Computed values

According to LDA, orthorhombic Ba2Mg6SiGe2 (Amm2) (remark: doubtful: it includes the strain energy of another functional's geometry) has an energy of mixing from Ba2Mg6Ge3 and Ba2Mg6Si3 in the P-62m structure of -0.020 meV/atom.